First-principles data

K2MgO7Zn5 [Pmn21, orthorhombic] by HSE → calculated bandgap 2.8 eV